Crystal & System & Theory & Remark & Result \\
\hline
MnSeTe & two-dimensional crystal, bilayer, parallel stacking, Se over Te & rVV10 & - & density of states N(E) averaged over approximately E$_{F}$ ± 0.2 eV 0.600 states/eV per atom; spin polarisation in the vicinity of the Fermi level 8.65 %; maximum spin magnetic moment on a single atom 2.975 μ_B; adhesion energy between the two layers 0.316 J m⁻² \\
PbSnSe$_{2}$ & two-dimensional crystal, 180°-twisted bilayer with Pb directly above non-interfacial Se & HSE & - & density of states N(E) averaged over approximately E$_{F}$ ± 0.2 eV 0.241 states/eV per atom \\
Mn2Ga2Se5 & sheet, two layers, parallel, Se over Ga & BEEF-vdW & - & density of states N(E) averaged over approximately E$_{F}$ ± 0.2 eV 0.204 states/eV per atom; maximum spin magnetic moment on a single atom 4.292 μ_B \\
PbZnSe$_{2}$ & two-dimensional crystal, 180°-twisted bilayer, Se-on-Se stacking & r2SCAN+rVV10 & - & density of states N(E) averaged over approximately E$_{F}$ ± 0.2 eV 0.335 states/eV per atom; adhesion energy between the two layers 0.459 J m⁻² \\
TaSe$_{2}$ & two-dimensional crystal & r2SCAN+rVV10 & - & density of states N(E) averaged over approximately E$_{F}$ ± 0.2 eV 0.577 states/eV per atom \\
SnAsSe$_{3}$ & two-dimensional crystal, parallel-stacked bilayer with Se directly above non-interfacial Se & HSE06+D3(BJ) & - & density of states N(E) averaged over approximately E$_{F}$ ± 0.2 eV 0.415 states/eV per atom \\
CoSe & two-dimensional crystal, 180°-twisted bilayer, Se-on-Se stacking & r²SCAN & - & density of states N(E) averaged over approximately E$_{F}$ ± 0.2 eV 0.914 states/eV per atom \\
Ni$_{2}$AsSe$_{2}$ & two-dimensional crystal, parallel-stacked bilayer, Se on top of Se & HSE06+D3(BJ) & - & density of states N(E) averaged over approximately E$_{F}$ ± 0.2 eV 0.286 states/eV per atom \\
InSb$_{2}$Te$_{4}$ & two-dimensional crystal, two monolayers stacked with a 180° twist, tellurium above deeper-lying tellurium & optPBE-vdW & doubtful & density of states N(E) averaged over approximately E$_{F}$ ± 0.2 eV 0.546 states/eV per atom \\